DFT results

CuCrSe2 (copper chromium diselenide) in R3m; DFT-LDA; density of states within about 0.2 eV of the Fermi level 0.206 states/eV per atom; mean Fermi velocity 1.918 10⁵ m/s; spin polarisation near the Fermi level 84.61 %; largest spin moment on one atom 2.773 μB